{"formula": "Tl3Y2ScTe6", "sg": "#12", "xc": "HSE06", "computed E_g [eV]": 0.8}
{"formula": "Mg3Bi2", "sg": "#167", "xc": "HSE06", "computed E_g [eV]": 0.0, "experiment": "Mg3Bi2 (amorphous): optical gap = 0.26 eV (film, 85 K, as deposited, unannealed, optical absorption)"}
{"formula": "Pd2AgAu9", "sg": "#123", "xc": "r2SCAN", "computed E_g [eV]": 0.0}
{"formula": "VSI", "sg": "#11", "xc": "HSE06", "computed E_g [eV]": 0.2}
{"formula": "BaCu2Te2", "sg": "#139", "xc": "HSE06", "computed E_g [eV]": 0.8}
{"formula": "Na4Sc3CrSe8", "sg": "R-3m", "xc": "r2SCAN", "computed E_g [eV]": 1.1}
{"formula": "Ca3AsBr2Cl", "sg": "#123", "xc": "HSE06", "computed E_g [eV]": 2.5}
{"formula": "CuAuO2", "sg": "#194", "xc": "HSE06", "computed E_g [eV]": 0.0}
{"formula": "NbTeS4", "sg": "P-1", "xc": "HSE06", "computed E_g [eV]": 1.0}
{"formula": "C16H14CaO8", "sg": "#15", "xc": "HSE06", "computed E_g [eV]": 4.1}
{"formula": "RbTl2In3F12", "sg": "#166", "xc": "HSE06", "computed E_g [eV]": 5.2}
{"formula": "RbI2", "sg": "I4/mmm", "xc": "HSE06", "computed E_g [eV]": 2.0}